Calculated properties

According to GGA-PBEsol, substitutional Nb (Pt site) at the 1/2⟨110⟩ dislocation of edge character in platinum (Pt) (Fm-3m, cubic) (slip vector 1/2⟨110⟩ on (111), line sense along ⟨112⟩, one defect per 9.6 Å of dislocation length) has a d_NN(Nb) in the bulk of 2.74 Å and a Löwdin charge of Nb in the bulk of 0.21 e.
According to RPBE, Nb on Ni's site at the 1/2⟨110⟩ edge dislocation in Ni (Fm-3m) (Burgers vector 1/2⟨110⟩, line along ⟨112⟩, glide plane (111), one defect per 8.7 Å of line) has a d_NN(Nb) at the dislocation core of 2.48 Å, a Löwdin Q(Nb), core site of -0.09 e, a Hirshfeld moment on the Nb atom at the dislocation core of 0.22 μ_B, a distance of the lowest-energy site from the dislocation core centre of 2.9 Å and a Voronoi excess volume of its most favourable core site before segregation of 6.3 %.
At the r²SCAN level, substitutional Nb on the Si site at the 30° Shockley partial dislocation in silicon (Si) (Fd-3m, cubic) (Burgers vector 1/6⟨112⟩, line along ⟨110⟩, glide plane (111), core structure: glide set, with its core atoms paired along the line, one defect per 15.4 Å of line) shows a nearest-neighbor distance of Nb at the dislocation core, charge state 0 of 2.47 Å, a Löwdin charge on Nb at the dislocation core in charge state 0 of 0.37 e, a Hirshfeld magnetic moment of Nb at the dislocation core in charge state 0 of 0.41 μ_B, a lowest-energy site to core center distance (q = 0) of 1.4 Å and an excess Voronoi volume of its most stable site in the clean dislocation core, for charge state 0 of 1.1 %.